r2SCAN meta-GGA gives tetragonal TiNi14Al in P4/mmm a d_NN(Ni–Ni) of 2.45 Å, a NN Ni–Al separation of 2.48 Å and a NN Ti–Ni separation of 2.48 Å. r2SCAN meta-GGA predicts that C15 TiCr2 has a d_NN(Cr–Cr) of 2.41 Å and a NN Ti–Cr separation of 2.83 Å. r2SCAN meta-GGA predicts that trigonal EuPa2O6 in P-3m1 has a NN Pa–O separation of 2.07 Å and a NN Eu–O separation of 2.47 Å. r2SCAN meta-GGA predicts that tetragonal Zr4Ru5Al in P4/mmm has a NN Ru–Al separation of 2.70 Å and a NN Zr–Ru separation of 2.76 Å. r2SCAN meta-GGA predicts that Mg2Pd3O8 in C2/m has a NN Pd–O separation of 1.96 Å and a NN Mg–O separation of 1.97 Å. r2SCAN meta-GGA gives cubic Cu3AlTe4 in P-43m a NN Cu–Te separation of 2.58 Å and a NN Al–Te separation of 2.68 Å. r2SCAN meta-GGA predicts that cubic Mg16GaAl12 in I-43m has a d_NN(Al–Al) of 2.70 Å, a NN Mg–Al separation of 2.89 Å and a NN Mg–Ga separation of 3.01 Å. r2SCAN+rVV10 gives Ba2AuAt in R-3m a NN Ba–Au separation of 3.25 Å and a NN Ba–At separation of 3.77 Å. r2SCAN+rVV10 gives TcH6F12 in R-3 a NN H–F separation of 0.97 Å and a NN Tc–F separation of 1.82 Å. r2SCAN meta-GGA gives CaCuZn2 in R3m a NN Cu–Zn separation of 2.46 Å, a d_NN(Zn–Zn) of 2.53 Å and a NN Ca–Cu separation of 2.90 Å. r2SCAN meta-GGA gives orthorhombic AcP3O9 in C2221 a NN P–O separation of 1.48 Å and a NN Ac–O separation of 2.51 Å. r2SCAN meta-GGA predicts that orthorhombic La2Zn5In3 in Ibam has a d_NN(Zn–Zn) of 2.53 Å, a NN Zn–In separation of 2.60 Å and a NN La–Zn separation of 3.30 Å. r2SCAN+rVV10 gives Cs2HgBe2I6 in P-1 a NN Be–I separation of 2.37 Å and a NN Cs–Hg separation of 3.78 Å. r2SCAN meta-GGA gives orthorhombic MgAu5Zn2 in Fmm2 a d_NN(Au–Au) of 2.79 Å, a NN Au–Zn separation of 2.79 Å and a NN Mg–Au separation of 2.81 Å. r2SCAN meta-GGA gives tetragonal YMg2Si2 in I4/mmm a d_NN(Si–Si) of 2.34 Å, a NN Mg–Si separation of 2.70 Å and a NN Y–Si separation of 3.18 Å. r2SCAN meta-GGA gives L21 ScAg2In a NN Ag–In separation of 2.92 Å and a NN Sc–Ag separation of 2.92 Å. r2SCAN meta-GGA gives monoclinic Cs2IF7 in C2/c a NN I–F separation of 2.01 Å and a NN Cs–F separation of 2.97 Å. r2SCAN meta-GGA gives cubic TmHO in F-43m a NN Tm–H separation of 2.24 Å and a NN Tm–O separation of 2.24 Å. r2SCAN meta-GGA predicts that monoclinic Na2MnCrSe4 in P2/m has a NN Cr–Se separation of 2.56 Å, a NN Mn–Se separation of 2.61 Å and a NN Na–Se separation of 2.95 Å. r2SCAN meta-GGA gives tetragonal Mg2Ir2PdZn5 in P4/mbm a NN Ir–Zn separation of 2.52 Å, a NN Mg–Ir separation of 2.58 Å and a NN Pd–Zn separation of 2.71 Å. r2SCAN+rVV10 gives triclinic C12H12Br2CuN2O3 in P-1 a NN Cu–O separation of 1.90 Å. r2SCAN meta-GGA predicts that tetragonal Ca2CoZnC in P4/mmm has a NN Co–C separation of 1.81 Å, a NN Ca–C separation of 2.55 Å and a NN Ca–Zn separation of 3.13 Å. r2SCAN+U gives triclinic BaSr2CuF8 in P-1 a NN Cu–F separation of 1.89 Å, a NN Sr–F separation of 2.40 Å and a NN Ba–F separation of 2.55 Å. r2SCAN meta-GGA predicts that hexagonal SrC6 in P63/mmc has a d_NN(C–C) of 1.44 Å and a NN Sr–C separation of 2.85 Å.